At the r2SCAN meta-GGA level, Sr2Ni2OSe2F2 (space group I4/mmm) (at 12 GPa) shows a unit-cell parameter a of 3.934 Å, a cell length c of 16.45 Å, a density of 6.581 g/cm^3, a mean distance to the closest neighbouring atom of 2.280 Å and a ⟨d⟩ from the Ni site to its 2 NNs of 1.967 Å.